First-principles data

## monoclinic Bi1 Cs1 N1 [C2/m], As atom occupying a N lattice site, site fraction 1/8
LDA results
density of states N(E) averaged over approximately EF ± 0.4 eV: 0.587 states/eV per atom

## tetragonal Au4 Cu1 Si3 Sr2 [P-4m2], neutral Au vacancy (site 2 of 3), 30-atom supercell
MS0 results
density of states N(E) averaged over approximately EF ± 0.4 eV: 0.367 states/eV per atom

## MnCuGa [P63/mmc], Ag substituting for Cu, 1 in 12
BEEF-vdW results
density of states N(E) averaged over approximately EF ± 0.4 eV: 0.563 states/eV per atom
spin polarization near EF: -33.23 %
total magnetic moment per cell: 35.47 μB
maximum local spin moment: 3.030 μB

## monoclinic Se3 Sn3 Te1 [P2_1/m], neutral Se antisite on the Sn site (next to 4 Se and 2 Te), 28-atom supercell
HSE06 results
density of states N(E) averaged over approximately EF ± 0.4 eV: 0.323 states/eV per atom

## YCo2Ge2 [Cmme]
r²SCAN+rVV10 results
density of states N(E) averaged over approximately EF ± 0.4 eV: 0.686 states/eV per atom

## Hf5In3 [P63/mcm]
HISS results
density of states N(E) averaged over approximately EF ± 0.4 eV: 0.575 states/eV per atom

## TaNbW2 [Pmmm], neutral Ta vacancy, 32-atom cell
WC results
density of states N(E) averaged over approximately EF ± 0.4 eV: 0.736 states/eV per atom

## monoclinic Ni1 Pt3 Si4 [Pm]
optB86b-vdW results
density of states N(E) averaged over approximately EF ± 0.4 eV: 0.276 states/eV per atom

## monoclinic C4 Ge3 Si5 Sn2 [Cm]
r2SCAN results
density of states N(E) averaged over approximately EF ± 0.4 eV: 0.101 states/eV per atom
Hill-averaged shear modulus GH: 75.04 GPa
VRH-averaged elastic modulus E: 186.3 GPa
isotropic Poisson ratio (VRH): 0.241
Vickers hardness (empirical model): 11.33 GPa

## orthorhombic Fe2 O1 S2 Sr1 [Pmmn], Ga atom occupying a Fe lattice site, 12.5% Ga-doped
r2SCAN results
remark: not the ground state; doubtful: the average over energy may be far from the value at the Fermi level itself, and can even change the other way
density of states N(E) averaged over approximately EF ± 0.4 eV: 0.245 states/eV per atom

## Ta2RuFe3 [P63/mmc], neutral Ta-on-Ru antisite, 36-atom cell
HSE06 results
density of states N(E) averaged over approximately EF ± 0.4 eV: 0.533 states/eV per atom
spin polarization near EF: 26.73 %
maximum local spin moment: 3.131 μB

## monoclinic C5 Mo1 Ta2 Zr2 [C2/m]
r2SCAN results
density of states N(E) averaged over approximately EF ± 0.4 eV: 0.274 states/eV per atom